DFT results

An O atom (bonded to 1 In and 2 Zn; 2.94 Å from the defect) at interstitial H (charge +1; as a hydroxyl; nearest metals Zn at 2.5 Å, Ga at 2.5 Å, Zn at 2.5 Å, In at 2.7 Å and In at 2.7 Å) in amorphous oxide with a metal composition of In:Ga:Zn = 2:1:2 was studied in HSE06 on r2SCAN geometries (remark: such values missed their lab check; a learned potential made the glass; includes a lasting rearrangement of the glass), where its quadrupole coupling C_Q of ¹⁷O equals -1.79 MHz.
Within HISS, a Ge dangling bond (backed by two Si and one Ge) near the interface of SiO2 on relaxed Si0.75Ge0.25(001) (0.9 Å into the Si0.75Ge0.25 from interface 1, total charge 0, reaction: Ge• + HF → Ge-F + H) (remark: one path at one site in one model; the released atom ends up bonded, not free; not checked against measurements) is found to have a forward barrier of 1.56 eV.
Within HSE06 on r2SCAN geometries, an H atom (of a hydroxyl; nearest O at 0.971 and 2.36 Å; its O has Ga at 1.91 Å (which has 4 O), Zn at 2.08 Å (4 O), Zn at 2.18 Å (5 O)) at interstitial H (charge -1; as a hydroxyl; nearest metals Ga at 2.4 Å, Zn at 2.6 Å, Zn at 2.7 Å, Zn at 2.8 Å and Zn at 2.8 Å) in amorphous Ga-Zn oxide (Ga:Zn = 1:5) (remark: such values missed their lab check, which had only other elements; a learned potential made the glass; metals trap two of the electrons, and in HSE06 such forms are almost never as stable as charge +1; includes a lasting rearrangement of the glass) is found to have a quadrupole coupling C_Q of ²H of 0.283 MHz and a field-gradient asymmetry η of 0.07.
Within r2SCAN-D4//ωB97X-D3(BJ), the gas-phase dissociative electron attachment e⁻ + TeCl(OSiMe3) → TeCl⁻ + OSiMe3 (remark: not checked against measurements) is found to have a thermochemical threshold energy at 0 K of 0.44 eV.
Within HSE06 on r2SCAN geometries, an In atom (bonded to 6 O; 3.12 Å from the defect) at an O vacancy holding one H (charge +1; as H on metal; the missing O was bonded to 3 In; nearest metals In at 2.1 Å, In at 2.2 Å, In at 2.3 Å, In at 3.1 Å and In at 3.2 Å) in am-In₂O₃ (remark: such values missed their lab check, which had only other elements; a learned potential made the glass) is found to have a quadrupole coupling C_Q of ¹¹⁵In of -129 MHz.
Within PBEsol on HSE06 geometries, an Y dopant on a Ti site complexed with a N dopant on an O site in anatase TiO₂ in #141 (charge +1, spin 1/2, about Cs symmetry, nucleus: O with 3 Ti at 1.91 to 1.99 Å, 2.7 Å from the atom with the most spin, mean of 2 alike) (remark: the sign means little, as η is near 1) is found to have a quadrupole coupling eQVzz/h of ¹⁷O of -0.67 MHz.
Within DFT-r2SCAN, diffusion of Cl along the Σ9 (114)[11̄0] symmetric tilt grain boundary of fcc Rh (remark: this method missed its lab check) is found to have a segregation energy from its most stable site in bulk Rh (negative if bound) of -0.95 eV.
the elementary step CH₃CH(CH₃)NH₂* → CH₃CH(CH₃)NH* + H* on the Al/Cu-terminated η2-CuAl(001) surface, with cell axes ordered b < c < a was studied in harmonic transition-state theory on RPBE//rev-vdW-DF2, where its log10 of the forward rate constant in s⁻¹ (200 °C) equals 3.5, its log10 of the forward rate constant in s⁻¹ (300 °C) equals 5.2, its log10 of the forward rate constant in s⁻¹ (400 °C) equals 6.4, its log10 of the backward rate constant in s⁻¹ (300 °C, per site at unit coverages) equals 3.0 and its log10 of the reaction probability per collision from the gas (300 °C) equals -6.3.